DFT results

C at the Rh Σ3 (112)[1-10] symmetric tilt GB (fcc), one solute atom per 0.71 nm²
functional: RPBE
remark: the same calculation in r2SCAN missed its lab check
segregation energy at the most stable site, relative to an interstitial site in bulk Rh (negative = favorable segregation): -0.34 eV